DFT-LDA predicts that a N atom occupying a C lattice site in Sc4CSn2 [I4/mmm, no. 139] (1 in 5) (remark: doubtful: it includes the strain energy of another functional's geometry) has a ΔE_sub of -3.17 eV.
DFT (r2SCAN) predicts that a C atom occupying a P lattice site in IrPTe [P21/c, no. 14] (1 in 8) has a ΔE_sub of 4.39 eV.